First-principles data

At the r2SCAN level, an In dopant on a Sn site (site 7 of 8) in Ge3Si5Sn8 in Pm (sublattice concentration 1/16) shows a density of states within about 0.4 eV of the Fermi level of 0.115 states/eV per atom.

According to optPBE-vdW, the neutral Ca vacancy in AgAuCaIn in F-43m (simulation box of 32 atoms) has a density of states within about 0.4 eV of the Fermi level of 0.418 states/eV per atom.

According to optPBE-vdW, In2Al2P3Sb in Cm has a density of states within about 0.4 eV of the Fermi level of 0.092 states/eV per atom.

According to TM, La substituting for Ba in Ba2Au4Ga3Sb in C222 (1 in 6) has a density of states within about 0.4 eV of the Fermi level of 0.507 states/eV per atom.

According to optB88-vdW, the neutral Sn vacancy (site 7 of 7) in Ge4SiSn7 in P3m1 (simulation box of 36 atoms) has a density of states within about 0.4 eV of the Fermi level of 0.329 states/eV per atom.

At the r2SCAN+D3(BJ) level, the neutral S vacancy (site 6 of 7) in Mo3S7TeZr in P3m1 (simulation box of 36 atoms) shows a density of states within about 0.4 eV of the Fermi level of 0.259 states/eV per atom.

At the revTPSS level, C2SZr3 in P63/mmc shows a density of states within about 0.4 eV of the Fermi level of 0.208 states/eV per atom.

According to r2SCAN, B2Cr3Fe in Fmm2 (remark: doubtful) has a density of states within about 0.4 eV of the Fermi level of 0.600 states/eV per atom, a spin polarisation near the Fermi level of -30.55 % and a largest spin moment on one atom of 2.216 μB.

At the LDA level, a Cr dopant on an Al site in AlB2 in P6/mmm (12.5% Cr-doped) shows a density of states within about 0.4 eV of the Fermi level of 0.203 states/eV per atom and a spin polarisation near the Fermi level of -1.02 %.

At the HSE06 level, a Ta dopant on a Ti site (site 3 of 3) in PtSi4Ti3 in Pm (sublattice concentration 1/12) shows a density of states within about 0.4 eV of the Fermi level of 0.407 states/eV per atom.

According to PBEsol, Al6Co2Ni3Ru in P2/m has a density of states within about 0.4 eV of the Fermi level of 0.432 states/eV per atom, a spin polarisation near the Fermi level of 3.97 % and a largest spin moment on one atom of 0.270 μB.

At the PBEsol level, AuBa8N2 in C2/m shows a density of states within about 0.4 eV of the Fermi level of 0.936 states/eV per atom, a shear modulus (Hill average) of 2.84 GPa, a Young's modulus (Hill average) of 7.65 GPa and a Poisson's ratio (Hill average) of 0.345.

According to PBEsol, the neutral Ge vacancy (next to 2 Ge and 8 Ti) in Ge3Ti4W in C2/c (simulation box of 32 atoms) (remark: doubtful: it relaxed to a cell whose proportions differ from the given one's by over 8%) has a density of states within about 0.4 eV of the Fermi level of 0.903 states/eV per atom.

According to r2SCAN, a neutral Ag-on-Co antisite in Co2AgAl4 in R-3m (28-atom cell) has a density of states within about 0.4 eV of the Fermi level of 0.435 states/eV per atom, a spin polarisation near the Fermi level of -29.70 %, a net spin moment of the cell of 6.11 μB and a largest spin moment on one atom of 1.101 μB.

At the LDA (VWN) level, Ge2SiTa3V3 in P-62m shows a density of states within about 0.4 eV of the Fermi level of 0.927 states/eV per atom, a spin polarisation near the Fermi level of -3.89 % and a largest spin moment on one atom of 0.520 μB.

At the HSE06+D3(BJ) level, BrS23Ta12 in P31m shows a density of states within about 0.4 eV of the Fermi level of 0.455 states/eV per atom.

At the r2SCAN level, neutral interstitial N in Al3LaMn in Pm-3m (simulation box of 40 atoms) shows a density of states within about 0.4 eV of the Fermi level of 0.312 states/eV per atom.

At the r2SCAN+rVV10 level, Au2Ni4Sn7 in C2/m shows a density of states within about 0.4 eV of the Fermi level of 0.353 states/eV per atom.

At the HSEsol level, I substituting for S (site 1 of 2) in Sn4AsSeS2 in P2/m (1 in 8) shows a density of states within about 0.4 eV of the Fermi level of 0.263 states/eV per atom.

At the OFR2 level, a Zn dopant on a Cu site in AuCu4Gd in F-43m (sublattice concentration 1/16) shows a density of states within about 0.4 eV of the Fermi level of 0.475 states/eV per atom, a spin polarisation near the Fermi level of -8.18 %, a net spin moment of the cell of 28.44 μB and a largest spin moment on one atom of 6.681 μB.

According to HSE06, a Ga dopant on an In site in In2Pt9Zn in P4/mmm (sublattice concentration 1/4) has a density of states within about 0.4 eV of the Fermi level of 0.549 states/eV per atom.

At the LDA level, an I dopant on a Te site in SiTeV in P4/nmm (sublattice concentration 1/8) shows a density of states within about 0.4 eV of the Fermi level of 0.643 states/eV per atom.

According to r2SCAN, the neutral Pd vacancy in IrPdSi in F-43m (simulation box of 48 atoms) has a density of states within about 0.4 eV of the Fermi level of 0.387 states/eV per atom.

At the PBEsol level, Al4AuBa2Pd in Amm2 shows a density of states within about 0.4 eV of the Fermi level of 0.516 states/eV per atom.

According to MS-B86bl, a neutral N interstitial in Nb7Ir6 in R-3m (52-atom cell) has a density of states within about 0.4 eV of the Fermi level of 0.780 states/eV per atom.

According to LDA, an Al dopant on an In site (4-fold site) in In5S8 in I-4m2 (sublattice concentration 1/10) has a density of states within about 0.4 eV of the Fermi level of 0.627 states/eV per atom.

According to r2SCAN+D3(BJ), the neutral Nb vacancy (site 2 of 5) in Al3Nb12Ti in Pmmm (simulation box of 32 atoms) has a density of states within about 0.4 eV of the Fermi level of 0.961 states/eV per atom.

According to r2SCAN, L10 MnPt (remark: doubtful: the run may have ended in a false, metastable or unconverged electronic or spin state) has a density of states within about 0.4 eV of the Fermi level of 0.345 states/eV per atom and a largest spin moment on one atom of 4.114 μB. Experimentally, it has an ordered moment of 4.3 μB (for Mn, neutron diffraction).

At the HISS level, Pt substituting for Pd in Nb2Mn3Pd in P63/mmc (1 in 6) shows a density of states within about 0.4 eV of the Fermi level of 0.677 states/eV per atom.

At the LDA level, CrSc6Te2 in P-62m shows a density of states within about 0.4 eV of the Fermi level of 0.832 states/eV per atom.

At the HSE06 level, Ni2MoGe3 in Pmc21 shows a density of states within about 0.4 eV of the Fermi level of 0.207 states/eV per atom.

According to optB88-vdW, NbNiPt in Pmmn has a density of states within about 0.4 eV of the Fermi level of 0.681 states/eV per atom.